Simulation summary

Formula, Space group, Functional, ΔHf [eV/atom]
SnPt2S2Se4, Cm, rev-vdW-DF2, -0.42
La4Ni6Pt2SiGe7, I-42m, DFT-PBEsol, -0.82